1. H2 on C-precovered Mo(321) (7.2 C/nm²), periodic surface cell of 1.11 square nanometres: rev-vdW-DF2 (remark: the surface itself rearranges) net Bader charge on the adsorbate -0.09 e, work function change on adsorption -0.06 eV, highest harmonic wavenumber of the adsorbate 2946 cm-1
2. ruthenium aluminide in Pm-3m, #221, lithium dopant on a ruthenium site, rich conditions defined by equilibrium with the elemental solids or by vacancy formation energies falling to zero, other intermetallic or compound phases disregarded: optB86b-vdW on r2SCAN geometries (remark: not checked against measurements) solution energy (Ru-rich, Li from bulk Li) 0.52 eV, solution energy (Al-rich, Li from bulk Li) -0.73 eV
3. interstitial N2 in an amorphous In–Ga–Zn oxide with atomic ratio In:Ga:Zn = 1:4:1, at a site next to a void, relaxing in charge state 0 to molecular N2 with one N not bonded to any metal and the other bonded to In at 2.48 Å, Fermi level at the CBM, relative to N2 gas: DD-PBE0 (remark: a learned potential made the glass; not checked against measurements; without dispersion; one site in one model) formation energy (charge 0) 1.69 eV
4. the reaction SiH2F2* → SiH2F* + F* on Ni-terminated δ-Ni2Si(100) (axes b < a < c): rev-vdW-DF2 (remark: this method missed its lab check; it probably has a faster way to split) activation barrier from the adsorbed reactant 0.96 eV, energy of the transition state relative to the gas-phase reactant -0.81 eV
5. F-covered Si0.5Ge0.5(100) surface (2×1, 1 F on each dimer atom), etch step (*Si)SiF3 → *SiF + SiF2(g) (SiF2 leaving; once the site has reacted with 2 F2), at the Si that starts bonded to F at 1.56, F at 1.58, F at 1.59 and Si at 2.34 Å, whose 1.59 Å bond breaks, whose 2.34 Å bond breaks, 1.22 nm² cell: r2SCAN+rVV10 (remark: its k-points omit Γ, so the gap may be too wide; may include the relief of strain in an etched pit; one random arrangement of the alloy) highest occupied level of the slab (after the step, with any gaseous product gone, relative to vacuum) -7.16 eV, lowest unoccupied level of the slab (after the step, with any gaseous product gone, relative to vacuum) -5.52 eV
6. amorphous InGaZnO4 of low density (5.53 g/cm³), In atom (neighbours O at 2.13, 2.13, 2.16 and 2.20 Å; nearest metal Zn at 2.82 Å; 3.67 Å from the defect) with the most spin in its sphere at an O vacancy holding one H (charge 0; as H on metal; the missing O was bonded to 1 In, 2 Ga and 1 Zn; nearest metals Ga at 1.8 Å, In at 2.5 Å, Ga at 2.6 Å, Zn at 2.6 Å and Zn at 3.3 Å): r2SCAN (remark: a learned potential made the glass; it may ionize in a larger cell; this form is never the stable one in HSE06) net s spin on the atom (in its PAW sphere) 0.142 electrons, net p spin on the atom (in its PAW sphere) 0.094 electrons, net d spin on the atom (in its PAW sphere) 0.002 electrons
7. Si(100)-(2×1), with one H on each dimer atom, reaction Si-H* + SnCl4 → Si-Cl* + SnHCl3, 1.18 nm² cell, gas at 10 Pa: transition-state theory on r2SCAN+rVV10 (remark: this method missed its lab check on sticking probabilities) Arrhenius activation energy of the reaction from the adsorbed state (250 °C) 0.98 eV, log10 of the prefactor of the reaction from the adsorbed state in s⁻¹ (250 °C) 12.3, log10 of the rate constant of the reaction from the adsorbed state in s⁻¹ (250 °C) 2.9, log10 of the reverse rate constant in s⁻¹ (250 °C) 1.6, log10 of the reaction probability per collision (250 °C) -10.5
8. layer of P(ads) on (Mo,N)-terminated β-Mo2N(001), periodic surface cell of 1.08 square nanometres: rev-vdW-DF2 work function (0.9 per nm²) 4.43 eV, mean Bader charge per adsorbate (0.9 per nm²) -0.74 e, work function (3.7 per nm²) 4.96 eV, mean Bader charge per adsorbate (3.7 per nm²) -0.68 e, work function (5.6 per nm²) 5.15 eV, mean Bader charge per adsorbate (5.6 per nm²) -0.65 e
9. C15 TiCr2, cell and coordinates from the r²SCAN meta-GGA: HSE06 product ρλ of resistivity and mean free path (constant mean free path) 13.6 ×10⁻¹⁶ Ω m²
10. hydroxylated m-ZrO2(-111) surface (4.5 bridging OH/nm²), reaction O-H* + Hf(NMe2)4 → O-Hf(NMe2)3* + HNMe2 (Hf(NMe2)4 = tetrakis(dimethylamido)hafnium) at a full inhibitor layer of acetic acid (bound by AcOH + OH* → C2H3O2* + H2O; 4.5 per nm²), less one molecule per cell,, 1.33 nm² periodic slab model: ωB97M-V//r2SCAN+rVV10 (remark: not checked against measurements; from a constrained structure, not a true saddle) transition-state energy (relative to the separated reactants) -1.28 eV, shift of the transition-state energy by the inhibitor (inhibited less uninhibited surface, each at its best site) 1.36 eV
11. coincidence interface of Rh(111) with TiN(001), coincidence-site match of 16:11 surface cells, θ = 4.3°, TiN strain 2.4%, -0.8%: PBEsol (remark: the same calculation in r2SCAN missed its lab check; an idealized interface) work of adhesion 2.19 J/m²
12. a regular Zn-O bond near the interface of amorphous HfO2 on amorphous InGaZnO4, 0.4 Å into the amorphous HfO2 from interface 1, total charge 0, reaction: Zn-O + H2O → Zn-OH + H-O: HISS + transition-state theory with a kT/h prefactor (remark: one path at one site in one model; not checked against measurements) log10 of the zero-point-corrected forward rate per second (at 125 °C) -5.1, log10 of the zero-point-corrected forward rate per second (at 400 °C) 2.5, log10 of the zero-point-corrected reverse rate per second (at 125 °C) -9.3, log10 of the zero-point-corrected reverse rate per second (at 400 °C) 0.0
13. interstitial-type O defect near the boundary of non-crystalline SiO2 on non-crystalline InGaZnO4, a-InGaZnO4, distance to interface 2: 6.2 Å, bonded neighbors at q = +2: 1 In, 1 O, 1 Zn, at q = -2: 2 Ga, 1 In, 1 Zn: HSE06 (remark: one site in one model; a metastable level; the defect moves or rebonds away from this site; this method missed its lab check) transition level above valence band of amorphous InGaZnO4 (+1/0) 1.12 eV, transition level below conduction band of amorphous InGaZnO4 (+1/0) 1.50 eV, transition level above valence band of amorphous SiO2 (+1/0) 2.30 eV, transition level below conduction band of amorphous SiO2 (+1/0) 5.17 eV
14. gas-phase reaction SiCl3(OMe) → SiHCl3 + HCHO: ωB97M(2)//PBE0-D3(BJ) (remark: not checked against measurements) activation enthalpy at 298 K (one step) 343.4 kJ/mol
15. otherwise H-terminated Ge(110), reaction Cl* + H* → HCl(g) (recombinative desorption) at two bonded surface atoms (Ge-Cl and Sn-H), 1.36 nm² simulation cell: r2SCAN+rVV10 (remark: this method missed its lab check on barriers) activation barrier 1.75 eV, reverse barrier (from the adsorbed products) 0.32 eV
16. amorphous InGaZnO_x (In/Ga/Zn molar ratio 5/1/6), In atom (bonded to 5 O; 2.88 Å from the defect) at interstitial H (charge +1; as a hydroxyl; nearest metals Zn at 2.6 Å, In at 2.7 Å, In at 2.7 Å, In at 2.9 Å and Zn at 2.9 Å): HSE06 on r2SCAN geometries (remark: such values missed their lab check, which had only other elements; a learned potential made the glass) quadrupole coupling C_Q of ¹¹⁵In -229 MHz
17. β-silicon nitride, selenium dopant on a nitrogen site, N site type: 3 × Si at mean 1.74 Å, spin polarization 0 μB at q = -1 and 1 μB at q = -2, metastable minimum used for q = -1: DD-r2SCAN (remark: it has rearranged away from the named sites; one charge is never the lowest (negative U); such values missed their lab check) emission width at 0 K (electron capture at charge -1) 0.50 eV, emission width at 0 K (hole capture at charge -2) 0.48 eV
18. amorphous oxide of In and Zn in the atomic ratio 1:3, O atom (neighbours Zn at 2.08 Å (which has 4 O), Zn at 2.14 Å (4 O), In at 2.14 Å (5 O), Zn at 2.18 Å (5 O), In at 2.21 Å (4 O); 2.56 Å from the defect) at an O vacancy holding one H (charge +1; as H on metal; the missing O was bonded to 2 In and 2 Zn; nearest metals Zn at 1.8 Å, In at 2.2 Å, In at 2.4 Å, Zn at 2.6 Å and Zn at 3.0 Å): HSE06 ΔSCF on r2SCAN geometries (remark: not checked against measurements; a learned potential made the glass; without the cell's charged background, about 0.2 eV higher per unit of positive charge) core-level O 1s binding-energy shift (relative to its element's mean in the defect-free film) 0.59 eV
19. B-substituted wurtzite GaN (8.33% cation-site substitution), (0001) layer biaxially strained by +1%, one Ga44B4N48 quasirandom cell, no configurational averaging: r2SCAN+rVV10 (remark: not checked against measurements) static permittivity perpendicular to c (at fixed strain) 10.10, static permittivity along c (at fixed strain) 10.97
20. gas-phase dissociative ionization e⁻ + SiMe(OH)2 → SiMe(OH) + OH⁺ + 2 e⁻: CCSD(T)//ωB97X-D3(BJ) (remark: not checked against measurements) thermochemical threshold energy at 0 K 16.82 eV
21. 6-atom Cu cluster on bare bixbyite In2O3(111), most favorable adsorption geometry found, cluster unreacted with the surface: HSE06+D3(BJ)//r2SCAN+rVV10 (remark: the same calculation in r2SCAN+rVV10 missed its lab check; rests on an intact structure that is metastable against reacting with the surface) energy to split into adsorbed clusters of 4 and 2 atoms 0.81 eV
22. amorphous InGaZnO_x (In/Ga/Zn molar ratio 1/1/2), In atom (neighbours O at 2.09, 2.16, 2.19, 2.25, 2.27 and 2.29 Å; nearest metal Zn at 3.01 Å; 4.41 Å from the defect) at an O vacancy (charge +1; the missing O was bonded to 1 Ga and 3 Zn; nearest metals Ga at 1.8 Å, Zn at 2.1 Å, Zn at 2.2 Å, Zn at 2.2 Å and In at 2.9 Å): LAK on r2SCAN geometries (remark: not checked against measurements; a learned potential made the glass; it may ionize in a larger cell; the isotropic part lacks core polarization; this form is never the stable one in HSE06) isotropic ¹¹⁵In hyperfine coupling 70.1 MHz, principal ¹¹⁵In hyperfine value (smallest in size) 68.7 MHz, principal ¹¹⁵In hyperfine value (middle in size) 69.1 MHz, principal ¹¹⁵In hyperfine value (largest in size) 72.4 MHz
23. gas-phase dissociative ionization e⁻ + EtC≡CEt → CH3CHCCCH2CH3⁺ + H + 2 e⁻, parent molecule: 3-hexyne: ωB97M-V//ωB97X-D3(BJ) thermochemical threshold energy at 0 K 10.78 eV
24. amorphous In-Ga-Zn oxide (In:Ga:Zn = 10:1:1), O atom (bonded to 3 In and 1 Zn at 2.07 to 2.30 Å), defect-free, quenched sample 3: HSE06 on r2SCAN geometries (remark: such values missed their lab check; a learned potential made the glass) quadrupole coupling C_Q of ¹⁷O 4.15 MHz
25. titanium aluminide in P4/mmm, #123, free-standing [100] NW (diameter 0.45 nm), indices of the four-atom cell, 4 atoms per repeat, as Al2Ti2: r2SCAN (remark: this method missed its lab check on elements' work functions; magnetic here, unlike the bulk, perhaps spuriously) work function 3.63 eV
26. Cl substituting for Ti at the coincidence interface of C54 TiSi2(001) with bcc Ta(110), interface of 6:15 surface cells with one solute atom in each 1.18 nm², lattices rotated 10.7° relative to each other, Ta strain components 1.6% and 0.2%, shortest cell edge a and longest c: RPBE (remark: not checked against measurements; an idealized interface, with no sites tried inside the Ta) segregation energy from a substitutional site in bulk TiSi2 (negative if bound) (most stable site) -3.44 eV
27. 2H-tungsten diselenide, carbon dopant on a tungsten site: r2SCAN+rVV10 with HSE06 band edges zero phonon line (electron capture at charge 0) 0.80 eV, relaxation energy (electron capture at charge 0) 0.07 eV, emission width at 300 K (electron capture at charge 0) 0.14 eV
28. Ru on Hf's site in a stack of amorphous HfO2 between Ru(0001) electrodes, 2.1 Å from the electrode's outer plane at interface 1, at a site bonded to 5 O + 3 Ru, 10.5×10¹³ per cm²: HSE06 (remark: one site in one model; includes another atom's leaving its site; another form of the defect shifts it differently; includes a wider rearrangement of the stack; includes a false magnetism of the electrode; only its sign was checked against measurements) shift of the electron barrier (positive if the effective work function rises) 0.32 eV
29. SiHI2 adsorbed on Si-terminated NbSi2(10-12) precovered with 6.5 Br per nm², periodic surface cell of 1.53 square nanometres: optB88-vdW//rev-vdW-DF2 (remark: the same calculation in rev-vdW-DF2 missed its lab check on clean surfaces; the surface itself rearranges; the layer rearranges into a higher form than its reference, and a lower one may exist; an adsorbed state may be short-lived) change in adsorption energy from the clean surface (positive if weaker) 1.11 eV
30. SiO2(101) (α-cristobalite, 4.9 single Si-OH/nm²), ordered monolayer of the silanetriol C6H8O3Si (O-H* + R-Si(OH)3 → O-Si(OH)2R* + H2O, R = phenyl), packing density 4.9 molecules/nm², 2 per supercell: rev-vdW-DF2 (remark: this kind of calculation missed its lab check; such changes were mostly too negative; the silanes aren't cross-linked; includes a rearrangement of the surface) change in work function on coating (the step in the vacuum level, with no band bending) -0.57 eV
31. orthorhombic antipolar HfO2 (space group No. 61, Pbca) containing cerium on 6.25% of its cation sites, Hf30Ce2O64 SQS supercell, one configuration, matched to the polar phase's (001) plane at -3% biaxial strain, own lowest-energy orientation: r2SCAN (remark: not checked against measurements) energy relative to the polar Pca21 film -83.7 meV per formula unit
32. reaction Ta(N(CH3)2)2(NH3)* → Ta(HN(CH3)2)(N(CH3)2)(NH2)* on N-terminated ε-TaN(10-11): r2SCAN+rVV10//rev-vdW-DF2 (remark: the same calculation in rev-vdW-DF2 missed its lab check) activation barrier from the adsorbed reactant 1.31 eV